First-principles data

When Sc5Ir4Ga (P4/mmm) is calculated with PET-OMat-S (machine-learned potential), the elastic stiffness coefficient c11 is 146.8 GPa, the elastic stiffness coefficient c12 is 155.6 GPa, the elastic stiffness coefficient c13 is 115.1 GPa, the elastic stiffness coefficient c33 is 169.3 GPa and the elastic stiffness coefficient c44 is 78.80 GPa.